Calculated properties

Compound & Symmetry & Theory & Phonon mean free path at 50% cumulative lattice thermal conductivity at 300 K (BTE, r2SCAN+U) [nm] & Four-phonon scattering fraction for heat-carrying modes at 300 K from the Boltzmann transport equation with r2SCAN+U [%] \\
\hline
VMgO2 & I4_1/amd & r2SCAN+U & 68.8 & 5.7 \\
VCr2BaO6 & C2/m & r2SCAN+U & 16.2 & 3.8 \\